DFT results

* zircon (ZrSiO<sub>4</sub>), N replacing O, spin magnetic moments of 1 and 2 μB in charge states +4 and +3, respectively: HISS (remark: it has rearranged away from the named sites; the same atoms are lower as another defect; one charge is never the lowest (negative U); such values missed their lab check) classical (Franck-Condon) emission energy for radiative electron capture at charge +4 3.39 eV, vertical optical ionization energy, hole to the valence band, initial charge state +4 4.03 eV
* beta-silicon nitride, O–H defect pair (O<sub>N</sub>–H<sub>i</sub>), N site type: 3 × Si at mean 1.74 Å, spin polarization 0 μB at q = -2 and 1 μB at q = -3, metastable minimum used for q = -2: DD-r2SCAN (remark: it has rearranged away from the named sites; one charge is never the lowest (negative U); the pair isn't bound at some charges; such values missed their lab check) Franck–Condon energy E<sub>FC</sub> in final charge state -2, from the ground-state geometry of initial charge state -3 1.34 eV, dimensionless Huang–Rhys coupling constant S for the defect relaxing in charge state -2 from its charge -3 geometry 27, energy of the effective phonon mode at charge -2, 1D configuration coordinate for the -2/-3 transition 44 meV, Franck–Condon energy E<sub>FC</sub> in final charge state -3, from the ground-state geometry of initial charge state -2 1.38 eV, dimensionless Huang–Rhys coupling constant S for the defect relaxing in charge state -3 from its charge -2 geometry 30, energy of the effective phonon mode at charge -3, 1D configuration coordinate for the -2/-3 transition 41 meV
* Ga<sub>2</sub>O<sub>3</sub> in the amorphous phase, O atom (bonded to 3 Ga; 2.55 Å from the defect) at an O vacancy holding one H (charge -1; as H on metal; the missing O was bonded to 3 Ga; nearest metals Ga at 2.0 Å, Ga at 2.0 Å, Ga at 2.6 Å, Ga at 2.7 Å and Ga at 3.0 Å): r2SCAN (remark: not checked against measurements; a learned potential made the glass; metals trap two of the electrons; without the cell's charged background, about 0.2 eV higher per unit of positive charge; with the core hole its sign may differ) O 1s binding energy shift in the initial-state approximation, relative to the O mean in the pristine film -0.30 eV, initial-state chemical shift of the O 1s XPS binding energy from the same atom's defect-free value -0.13 eV
* the reaction Si3H8* → SiH3SiH2* + SiH3* on Si-terminated NiSi2(111) precovered with 1.7 PF3 per nm², 1.15 nm² cell: harmonic transition-state theory on optB88-vdW//rev-vdW-DF2 (remark: the same calculation in rev-vdW-DF2 missed its lab check on clean surfaces' barriers; any barrier to entering the layer is left out; only an estimate, as no saddle converged) log10 of the reactive uptake coefficient at 300 °C, excluding site blocking by the layer -6.3